Computed values

Calculations on fluorine substituting for oxygen in amorphous InGaZnO4 (charge +1, as a fluoride ion, with F bonded to Ga at 1.85 Å, In at 2.33 Å, Zn at 2.44 Å) with r2SCAN (remark: a learned potential made the glass) yield a highest harmonic wavenumber of the defect with the host atoms frozen of 485 1/cm and a Bader charge q_Bader of that F of -0.80 e.